Calculated properties

| crystal | space group | case | functional | remark | electron affinity [eV] |
|---|---|---|---|---|---|
| MgCd3Se3Te(11-20) slab | P3m1, #156 | 4.4 Å thick film | GGA-PBEsol | - | 3.6 |
| GdFeO3-type BiMnO3(100) slab | - | 11.2 Å thick film | r2SCAN+rVV10 | - | 4.8 |
| W2S2SeTe | Cm, #8 | two-dimensional structure, 2 ML | HSE06+D3 | doubtful | 4.9 |
| ZrSnTe4 | Cmc21, #36 | two-dimensional structure, 2 ML | MS-B86bl | - | 4.0 |